{"compound": "FeIrPt2", "space_group": "Fm-3m", "method": "DFT-LDA", "net moment [μB per atom]": 0.78}